First-principles data

| Crystal | Space group | Case | Method | Remark | Result |
|---|---|---|---|---|---|
| TiSi5O12 | C2 | - | r2SCAN | - | Young's modulus 74 GPa |
| Ag2CdSiSe3S | Cm | (010) surface | r2SCAN | on (010), C next to Cd, H to Se | barrier to splitting adsorbed CH4 in r2SCAN 1.90 eV; barrier to splitting gaseous CH4 in r2SCAN 1.73 eV; transition-state energy for splitting CH4 in r2SCAN 1.73 eV |
| MgRaSi(001) slab | No. 129 | - | r2SCAN | - | surface energy 0.23 J/m2 |
| ZnLi2GeSe2S2 | No. 5 | - | r²SCAN+rVV10 | - | volume 21.2 Å³/atom |
| YGe6Te2 | R-3m | (0001) surface | r2SCAN | - | surface energy 0.05 J/m2 |
| Be5Ge2Si3N10 | C222 | (111) surface | r2SCAN | may be polar | surface energy 2.81 J/m2 |
| Al5CuV2 | No. 123 | - | r2SCAN | - | volume 14.3 Å³/atom |
| Ta3KSi6N12 | No. 189 | - | r²SCAN+rVV10 | - | mean surface energy of the equilibrium shape 0.99 J/m²; share of the equilibrium shape on its main form of face 68 %; flatness of the equilibrium shape 4.06; elongation of the equilibrium shape 1; sphericity of the equilibrium shape 0.66; formation energy of a 5 nm particle -1.139 eV per atom |
| AgLuI4 | No. 13 | - | HSE06 | - | calculated band gap 4.12 eV |
| ZnMgNd2Sb2O2 | No. 115 | - | HSE06 | 4f levels left out | calculated band gap 1.15 eV |
| LiCa2Si3 | Fmmm | - | r2SCAN | - | magnetic moment 0.00 μB/atom |
| CuGa2O4H | No. 1 | - | r²SCAN+D4 | - | formation energy -1.47 eV/atom |
| Zr4Sr4O11 | No. 6 | - | r2SCAN | - | magnetic moment 0.00 μB/atom |
| TaZn2Ga | P4/mmm | - | r2SCAN | - | magnetic moment 0.00 μB/atom |
| Ga2Co3Fe | No. 123 | - | r2SCAN | - | elongation of the equilibrium shape 1.05; flatness of the equilibrium shape 1; mean surface energy of the equilibrium shape 1.97 J/m²; formation energy of a 5 nm particle -0.019 eV per atom; sphericity of the equilibrium shape 0.93 |
| Ni2TlCs3Te3S | No. 4 | - | r2SCAN | - | density 5.62 g/cm³; energy above competing phases 101 meV/atom; cohesive energy 3.03 eV/atom |
| Cd2Ag2P3S9 | No. 155 | - | HSE06 | - | magnetic moment 0.00 μB/atom |
| Rb4MgO3 | P-1 | - | r²SCAN+rVV10 | - | formation energy -1.56 eV/atom |
| NaLiBe3O4 | I4/m | - | HSE06 | - | calculated band gap 7.46 eV |
| BaCu3Ni4P8O28 | No. 3 | - | r²SCAN+U | - | density 4.26 g/cm³; energy above competing phases 59 meV/atom |
| Ti2Si2AsTe | No. 129 | - | r2SCAN | - | density 5.73 g/cm³; cohesive energy 4.62 eV/atom; states at Fermi level 0.37 per eV per atom |
| Ta2Ba4S9 | No. 15 | - | r2SCAN | - | formation energy -1.90 eV/atom |
| ScBiO4 | No. 65 | - | r²SCAN+rVV10 | - | density 6.88 g/cm³; cohesive energy 5.20 eV/atom |
| Ba4Fe6O16Se | No. 217 | - | HSE06 | - | calculated least direct gap 4.45 eV; calculated band gap with spin-orbit coupling 4.44 eV |
| In2Ni2O7 | No. 2 | - | r2SCAN | - | volume 13.0 Å³/atom |
| ThY6CaON7 | No. 123 | - | r²SCAN+rVV10 | - | shear modulus 114 GPa; Young's modulus 279 GPa |
| Al2NiGeO6(0001) slab | No. 146 | - | r²SCAN+U | may be polar | surface energy 1.93 J/m2 |
| Lu2Ca2LiNaSi2O8F4 | No. 43 | - | PBEsol, at the ground state's structure | - | estimated depth of Ce³⁺'s 5d level below the conduction band 1.31 eV |
| TlNaCs2F6(111) slab | No. 225 | - | r²SCAN+rVV10 | - | surface energy 0.52 J/m2 |
| SrNa2GeS4 | No. 121 | - | r2SCAN | - | electrons' distance to the next band at their edge 1.79 eV; holes' least distance to the next band, among the states near their edge 0.08 eV; hole mass in the lightest direction 1.28 mₑ; hole mass in the heaviest direction 2.51 mₑ; distance from the holes' edge to the other spin's 0.00 eV; holes' distance to the next band at their edge 0.13 eV |
| Ga3Hg33LiSe36 | No. 157 | H at an interstitial site | r²SCAN+rVV10 | - | binding energy of one added H atom -0.50 eV; volume that one added H atom takes up -11.9 Å³; change of the cell's net moment with one H atom added 0.00 μB |
| Cu15O16 | P-1 | - | r²SCAN+U+rVV10 | - | bulk modulus 105 GPa |